PBE+D3(BJ) gives an isolated sheet of ZrHf$_2$S$_2$Se$_4$ in #8 (layer count 1) (remark: doubtful) an electron band mass of 0.34 m0.

PW91 predicts that a substitutional fluorine impurity at the oxygen site ($\mathrm{F_{O}}$) (site 2 of 2) in Ir$_4$KO$_8$ in #87 (F doping level: 6.25%) has a near-Fermi-level density of states (DOS, window half-width ≈ 0.4 eV) of 0.474 states/eV per atom.

DFT-PBEsol gives a (0001)-oriented film of WSi$_2$ (about 9 Å thick, with vanadium in place of the outermost tungsten) a net magnetic moment μ of 0.2 μB/atom.

DFT-PBE gives YLa (11$\bar{2}$0) in #160 (d$_{slab}$ = 3.7 Å) a surface energy σ of 1.0 J/m².

DFT (LDA) predicts that Al3GaP2As2 in Pm has a mixing energy relative to Al$_2$PAs and Ga$_2$PAs in the Pmc21 structure of 1.385 meV atom⁻¹.

DFT-PBEsol predicts that the (110) surface of rock-salt SnSe in Fm-3m (4.2 Å film) has a mean NN distance of 2.746 Å, a separation of the film's two opposite outermost atomic planes of 2.090 Å and a separation of the closest pair of atoms of 2.746 Å.

DFT-PBEsol gives the (111) surface of L12 Fe3Ni in Pm-3m (4.0 Å film) a surface energy σ of 2.5 J/m².

SevenNet-0 (machine-learned potential) predicts that AlIn$_2$Sb$_2$As in #156 has a heat of formation of -0.2 eV/atom.

DFT-r2SCAN predicts that a substitutional bismuth impurity at the tellurium site ($\mathrm{Bi_{Te}}$) (next to 1 Cd and 3 Hg) in Hg$_2$CdTe$_3$ in #156 (site fraction 1/12) has a length of lattice vector a of 4.635 Å, a lattice parameter c of 11.48 Å, a mean dopant-site bond length (CN = 4) of 2.846 Å and a ΔV$_{atom}$/V$_{atom}$ of 0.299 %.

r2SCANh predicts that ZrTi3O8 in Pm has a calculated width of the largest electronic gap close to E$_F$ of 4.259 eV and a calculated gap between the highest occupied and lowest unoccupied levels of 4.259 eV.

PET-MAD-S 1.6 (machine-learned potential) gives a neutral sulfur-on-tungsten antisite ($\mathrm{S_{W}}$) in WNbS$_4$ in #51 (24-atom supercell, elemental reference states) (remark: doubtful: it includes the strain energy of another functional's geometry) a formation enthalpy of 5.1 eV.

DFT-PBEsol predicts that the (100) surface of NiIrSi2 in Pmn21 (5.2 Å film) has a surface energy σ of 2.2 J/m².

DFT-PBEsol gives Cd$_2$ZnMg$_3$S$_3$Se$_3$ in #157 a calculated band-gap energy of 1.6 eV.

MACE-MPA-0 (machine-learned potential) predicts that Zr6CoAlGa in P-6 has a shear modulus (VRH average) of 45.42 GPa, a Young's modulus (Voigt–Reuss–Hill average) of 119.6 GPa, a highest Γ-point phonon frequency of the simulation cell of 240.3 cm-1, a mixing energy relative to Zr$_6$CoAl$_2$ and Zr$_6$CoGa$_2$ in the P$\bar{6}$2m structure of 0.297 meV atom⁻¹, a Poisson's ratio (Voigt–Reuss–Hill average) of 0.316 and a polycrystalline longitudinal sound velocity of 5.092 km s⁻¹.

DFT-PBE predicts that ordered GaAs$_{0.8}$Sb$_{0.2}$ (11$\bar{2}$0) in #160 (d$_{slab}$ = 6.2 Å) has an electron affinity (EA) of 4.6 eV.

revPBE gives BaSrZnTeO6 in F-43m a hole conductivity effective mass (directional harmonic mean) of 1.166 m0.